AgGaSe2 (space group Pna21)
functional: DFT-PBEsol
E_f: -0.41 eV atom⁻¹
experiment: AgGaSe2 (I-42d): formation enthalpy = -239.4 kJ/mol (298 K, EMF)